DFT results

When cubic AuPb4 [Fd-3m, #227] is calculated with SevenNet-l3i5 (machine-learned potential), the ΔE (vs. Ccce phase) is 256.5 meV atom⁻¹.